A calcium dopant on a zirconium site next to a nitrogen dopant on an oxygen site in m-ZrO2 was studied in DFT-r2SCAN, where its lowest energy found at a separation of 4.63 Å relative to the nearest-neighbor pair (charge state -3) equals -0.33 eV and its lowest energy found at a separation of 4.94 Å relative to the nearest-neighbor pair (charge state -3) equals -0.39 eV.